DFT results

crystal  symmetry  theory  resistivity ρ at 300 K [μΩ·cm]
Ni-Cu-Sn compound Ni3CuSn2  P6/mmm  PBEsol  8
Ir-Ni-Co-Al compound Ir2NiCoAl4  Cmmm  r2SCAN  12